Crystal & Space group & Case & Method & Remark & Result \\
\hline
SiO$_2$(101) (α-cristobalite, 4.9 single silanols/nm²) & - & band of the Si-O stretch of OH bonded to Si (mixed with the bend of OH bonded to Si; motion of the slab's own bonds; the lower in wavenumber of 2 such; 2 modes per cell) at the reacting site before the step O-MoOCl3* + NH3 → O-MoOCl2(NH2)* + HCl (earlier: MoOCl4 binds at O-H and loses Cl as HCl), 1.6 nm² cell & GGA-PBEsol & such values missed their lab check in r2SCAN+rVV10; less sure, as it couples to atoms that were held & harmonic wavenumber (intensity-weighted mean) 863 cm-1 \\
acetic acid adsorbed on AlN(0001), with OH on three in four of the top Al atoms and H2O on the rest & - & coverage 1.00 per nm², intact & ωB97M-V//r²SCAN+rVV10 & not checked against measurements; the slab has an unscreened polarization field; the surface is metastable, as it has a lower form; at best metastable, as a reacted form is lower in r2SCAN+rVV10 & adsorption energy (negative if bound) -0.80 eV \\
nickel monoaluminide & Pm$\bar{3}$m & Ag randomly substituted for Al, 2.8 per 100 lattice sites, or 6% of the Al sites, atoms at rest, averaged over directions & PBEsol + Kubo-Greenwood & - & residual resistivity 5.6 μΩ cm; residual resistivity per defect concentration 2.0 μΩ cm per % of sites \\
reaction Si2Cl6* → 2 SiCl3* on Ni/Si-terminated NiSi(010) (axes b < a < c) & - & - & optB88-vdW//rev-vdW-DF2 & not checked against measurements & reaction energy (each species adsorbed separately) -1.55 eV \\
aqueous-phase hydrolysis of the Si-Ge linkage by water in the Si(GeH$_3$)(OH)$_2$-GeH$_3$ cluster representing SiGe & - & no further explicit waters, etchant at 1 mol/L, direct path with no adduct & ωB97M-V/SMD//B3LYP-D4 & this method missed its lab check & electronic energy of the reactant complex relative to the separated reactants -22.1 kJ/mol; electronic energy of the transition state relative to the separated reactants (Si-O forms, Si-Ge breaks and H transfer) 91.0 kJ/mol; electronic energy of the product complex relative to the separated reactants -108.5 kJ/mol \\
loss of one H atom from adsorbed HCOOH to the Mo(321) surface, leaving COOH* and H*, at a CH$_2$CHCH$_2$ precoverage of 2.7 per nm² & - & 1.11 nm² cell & harmonic transition-state theory on rev-vdW-DF2 & this method missed its lab check on clean surfaces' barriers; the barrier may be too high, as the path starts above the reactants' lowest state & log10 of the forward rate constant in s⁻¹ (200 °C) 7.7; log10 of the forward rate constant in s⁻¹ (300 °C) 8.7; log10 of the forward rate constant in s⁻¹ (400 °C) 9.4; log10 of the backward rate constant in s⁻¹ (300 °C, per site at unit coverages) 3.1 \\
diamond-cubic germanium & - & arsenic–arsenic defect pair (As$_{\mathrm{Ge}}$–As$_{\mathrm{Ge}}$), in its lowest form at each charge & HSE06 hybrid DFT & the pair may not be bound & change in formation energy at a hydrostatic volume change of -1.5% (charge +1, Fermi level at the valence band top) 50 meV; change in formation energy at a hydrostatic volume change of +1.5% (charge +1, Fermi level at the valence band top) -49 meV; change in formation energy at -2% biaxial strain in the (001) plane in the most favourable orientation (charge +1, Fermi level at the valence band top) 163 meV; change in formation energy at +2% biaxial strain in the (001) plane in the most favourable orientation (charge +1, Fermi level at the valence band top) 72 meV; change in formation energy at -1% strain under uniaxial stress along [110] in the most favourable orientation (charge +1, Fermi level at the valence band top) 57 meV; change in formation energy at +1% strain under uniaxial stress along [110] in the most favourable orientation (charge +1, Fermi level at the valence band top) -13 meV \\
amorphous Ga-Zn-O with Ga:Zn = 1:1 & - & O atom (bonded to 2 Ga and 1 Zn; 3.06 Å from the defect) at an O vacancy (charge 0; the missing O was bonded to 2 Ga and 1 Zn; nearest metals Ga at 1.5 Å, Ga at 1.6 Å, Zn at 2.3 Å, Zn at 3.3 Å and Ga at 3.6 Å) & HSE06 on r²SCAN geometries & such values missed their lab check; a learned potential made the glass & quadrupole coupling C_Q of ¹⁷O 4.49 MHz \\
hydroxylated h-La$_2$O$_3$(0001) (10.0 OH nm⁻²) & - & band of the O-H stretch of hydrogen-bonded OH bonded to Hf and two La (one mode per cell) at the reacting site before the step O-H* + O-HfCl3* → (O)2HfCl2* + HCl (earlier: HfCl4 binds at O-H and loses Cl as HCl), 1.2 nm² cell & r²SCAN+rVV10 & such values missed their lab check in r2SCAN+rVV10; one of several forms of this termination; rough for a hydrogen-bonded group & anharmonic wavenumber (Morse estimate) 3404 cm-1 \\
(110) face of bare tantalum & - & ordered monolayer of the carboxylic acid C12H22O2 (R-COOH → RCOO* + ½ H2, R = undec-10-enyl), 4.35 molecules per nm², 1 per cell & optB88-vdW on rev-vdW-DF2 geometries & not checked against measurements; a carboxylate has bent over, and binds through its carbon too & reaction energy per molecule (from the uncoated surface and the gas, negative if favourable) -4.48 eV \\
O vacancy with added 2 H near the interface of SiO2 on Si0.75Ge0.25(110) strained to Si & - & 0.3 Å into the amorphous SiO2 from interface 1 & HSE06 hybrid DFT & one site in one model; the passivant doesn't stay bonded at the defect & net spin moment (charge state +2) 0.00 μB \\
RuTi & Pm-3m & Zn migration by the vacancy mechanism, on Ru's site, paired with a vacancy of Ru & RPBE on r²SCAN geometries & not checked against measurements; an upper bound; activation energies built on it missed their lab check & migration barrier (in all three dimensions) 3.84 eV; top of the highest hop in which the guest moves (above the lowest guest-vacancy pair) 3.14 eV \\
vacuum-separated ZrO$_2$ (101) slab containing 8 cation planes and constructed from the non-centrosymmetric orthorhombic structure (space group Pca2_1) & - & polar axis c, with 3 × (O replaced by NH) on each face per 37 Å² cell & one-shot HSE06 on r²SCAN+rVV10 orbitals and geometries & not checked against measurements; includes the effect of the field from its faces' net charge; the bare film is only metastable; it may have no barrier to the lower form; only metastable & energy change from the bare film (per O replaced by NH, taking up NH3 and giving off H2O, negative if favorable) 0.873 eV \\
cleavage of Zr(CH$_3$)$_2$* into Zr(CH$_2$)(CH$_3$)* + H* on a D0₂₃ ZrAl$_3$(110) slab terminated by Al & - & - & optB88-vdW//rev-vdW-DF2 & the same calculation in rev-vdW-DF2 missed its lab check; the barrier may be too low, as DFT didn't follow the whole path & activation barrier from the adsorbed reactant 0.93 eV \\
zinc-blende SiGe & F-43m & interstitial Co, an ordered alloy, charge 0, spin 3/2, about Td symmetry, nucleus: Si with 4 Ge at 2.40 Å, 9.9 Å from the atom with the most spin, mean of 12 alike & r²SCAN on HSE06 geometries & the isotropic part lacks core polarization & isotropic ²⁹Si hyperfine coupling a -1.43 MHz; axial ²⁹Si hyperfine coupling b (A∥ = a + 2b) -0.11 MHz \\
Y-substituted Pbca HfO$_2$ (antipolar orthorhombic), Y/(all cations) = 6.25%, compensating O vacancy site fraction = 1.56% & - & clamped to the polar phase's (001) plane at -1% biaxial strain, in its own lowest orientation, one quasi-random Hf30Y2O63 cell & r²SCAN+rVV10 & not checked against measurements & energy relative to the polar Pca21 film -18.5 meV per formula unit \\